First-principles data

We ran GGA-PBEsol on a lone Ir adatom on an Co-doped Ir(111) surface (1/4 of top-layer sites substituted) (remark: the added element's arrangement is assumed) and found that its distance to the nearest Ir atom (at the easiest hop's saddle) is 2.37 Å, its height above the clean surface's outermost atom (at the easiest hop's saddle) is 1.85 Å, its Bader charge (at the easiest hop's saddle) is -0.13 e and its magnitude of its Hirshfeld spin moment (at the easiest hop's saddle) is 0.43 μB.